Ca$_{3}$OS$_{4}$Ti [No. 1] / r²SCAN / V/N 20.6 Å^3/atom
In4C4PH12ClF12 [F-43m] / r²SCAN / total magnetic moment per atom 0.00 Bohr magnetons per atom